Calculated properties

AlH3Br adsorbed on Mo(110) by rev-vdW-DF2 (remark: a bond is so stretched that an adsorbate may be little more than its pieces; some starts fell apart, so it may be short-lived) -> shortest bond from adsorbate Al to surface Mo 2.62 Å, shortest bond from adsorbate Br to surface Mo 2.69 Å, shortest bond from adsorbate H to surface Mo 1.84 Å, Al-Br bond length within the adsorbate 2.81 Å, longest Al-H bond length within the adsorbate 1.85 Å